{"formula": "pristine MnO(100) surface", "case": "reaction Mn* + SiCl4(g) → [1 Si in Mn's place, with 2 Cl adsorbed]* + MnCl2(g) at a top Mn atom (originally bonded to 5 O), 1.35 nm² cell", "xc": "rev-vdW-DF2//r²SCAN+rVV10", "remark": "not checked against measurements", "conversion-step reaction energy (negative = exothermic) [eV]": -2.06}
{"formula": "unmodified α-Al2O3(0001) surface", "case": "reaction Al* + 2 Zn(CH3)2(g) → [2 Zn in Al's place, with 1 CH3 adsorbed]* + Al(CH3)3(g) at a top Al atom (originally bonded to 3 O), 1.37 nm² cell", "xc": "HSE06-D3(BJ)//r²SCAN+rVV10", "remark": "not checked against measurements", "conversion-step reaction energy (negative = exothermic) [eV]": 0.93}
{"formula": "bare bixbyite Y2O3(111)", "case": "reaction Y* + 2 Zn(CH3)2(g) → [2 Zn in Y's place, with 1 CH3 adsorbed]* + Y(CH3)3(g) at a top Y atom (originally bonded to 5 O), 1.94 nm² cell", "xc": "HSE06-D3(BJ)//r²SCAN+rVV10", "remark": "not checked against measurements", "conversion-step reaction energy (negative = exothermic) [eV]": 4.73}